We ran DFT (r2SCAN) on the (210) surface of rock-salt calcium sulfide [Fm-3m] (terminated by half a plane of CaS, with CaS beneath) and found that its surface energy is 0.8 J/m^2.

When the (10-11) surface of LuRbS2 [R-3m] (terminated by half a plane of Rb, with S beneath) is calculated with r2SCAN+rVV10, the surface energy is 0.7 J/m^2.